BaSrSn2N4 (space group I-4) by GGA-PBEsol => isotropic aggregate V_S 2.217 km/s, Debye temperature Θ_D from the average sound velocity 285.8 K
Cu2ZnIn2Se4S (space group Cm) by GGA-PBEsol => isotropic aggregate V_S 2.096 km/s, Debye temperature Θ_D from the average sound velocity 246.1 K